Simulation summary

Task: estimate the ωB97X-D3(BJ) result for gaseous BMe2(OPh) (name: dimethyl(phenoxy)borane).
Answer: net atomic charge of boron in the Hirshfeld scheme 0.23 e, Hirshfeld charge q(CH3) of each methyl ligand -0.06 e and Hirshfeld charge on the phenoxo ligand -0.10 e